{"formula": "Ru(0001) (clean surface)", "case": "surface Ru atom (bonded to 9 Ru, and to N of the adsorbate; level with the adsorbate-free surface's top heavy atom; one of 2 alike) beside intact adsorbed N2H4, surface concentration Γ = 0.99 nm⁻²", "xc": "r2SCAN+rVV10", "shortest bond length Ru-Ru [Å]": 2.61, "longest bond length Ru-Ru [Å]": 2.75, "bond length Ru-N (to the adsorbate) [Å]": 2.19}